Computed values

NiSi(BO3)2 (space group R-3) by r2SCAN+U => density ρ 4.20 g/cm³, E_compound − E_competing phases 47 meV atom⁻¹
Mg2Ni3Cd3 (space group P4/mmm), spin-orbit: if heavy by anisotropic Eliashberg theory in r2SCAN => T_c (anisotropic Eliashberg, r2SCAN, any SOC correction included) 0.0 K
GeSiTe3 (space group C2), temperature: 600, bands: hse06, carriers: electrons, doping: 19 by r2SCAN's bands fitted to HSE06's (with spin-orbit coupling) => E_g used (HSE06+SOC) 1.44 eV
SrNd3Te4 (space group R-3m) by r2SCAN, for the best-conducting or the mean polarisation => energy of the first plasmon for the polarisation of highest conductivity or averaged over polarisations 1.91 eV